| Compound | Symmetry | Case | Theory | Remark | Result |
|---|---|---|---|---|---|
| Tm6UO12 | R-3 | Nb on U's site, in the growth that favours it most | r2SCAN with HSE06 band edges | - | defect formation energy at the valence band maximum (q = 0) 1.35 eV; defect formation energy at the valence band maximum (q = -1) 2.29 eV |
| rhombohedral LaAlO3 | R-3c | Mg on Al's site next to a vacancy of Al | HSE06 | the host may rearrange around Mg_Al–v_Al(+2); the host may rearrange around v_Al(+2); a lower state of v_Al(+2) may be missing; a level of Mg_Al–v_Al may be missing | pairing energy for Fermi energy at the valence band edge (isolated defects minus complex) 0.59 eV |
| NiTa₂S₅ | Cmcm | p-type conduction | r2SCAN+SOC | The undoped crystal's own electrons and holes change the coefficient by 10 μV/K or more up to 10²⁰ per cm³ at 300 K, up to 10²⁰ at 600 K and up to 10²¹ at 900 K, and the second set's often at heavier doping and lower temperature too. Those values, of which some even have their sign reversed, hang on the gap, and on giving electrons and holes the same relaxation time. r2SCAN usually makes a gap too narrow. HSE06 gives these bands a gap of 0.46 eV | thermoelectric power at 600 K and a carrier density of 1e+21 cm⁻³ 28 μV K⁻¹ |
| C11b PdZr₂ | - | neutral Zr-site vacancy, Zr-rich conditions | r2SCAN | ends as Pd on Zr's site, 3.7 Å from a vacancy of Pd | ΔM_net 0.0 μB |
| BiMgBa₂Sb | Cmc2₁ | - | r2SCAN+SOC | The undoped crystal's own electrons and holes change the coefficient by 10 μV/K or more up to 10¹⁸ per cm³ at 900 K, and the second set's often at heavier doping and lower temperature too. Those values hang on the gap, and on giving electrons and holes the same relaxation time. r2SCAN usually makes a gap too narrow. HSE06 gives these bands a gap of 0.82 eV | undoped a-axis Seebeck coefficient at 300 K -288 μV K⁻¹; undoped thermopower at 300 K with ∇T along b 473 μV K⁻¹ |
| 2H-MoS2 | P63/mmc | Ti on Mo's site | r2SCAN+rVV10 with HSE06 band edges | - | trap level Et − Ev (−1/−2) 0.81 eV; trap depth Ec − Et (−1/−2) 0.67 eV |
| HgAg₂GeTeS₃ | Cm | - | r2SCAN+rVV10 | - | zz component of the Ge electric-field-gradient tensor in its principal axis system 1.32 ×10²¹ V/m²; absolute value of eQV_zz/h at the germanium nucleus 6.24 MHz; highest zero-field quadrupole resonance frequency of the Ge nuclei 1.01 MHz |
| MgCo6P4 | P-6m2 | - | r2SCAN+SOC | - | anisotropy constant K 0.0071 MJ/m³; E_MCA 0.0009 meV per magnetic atom |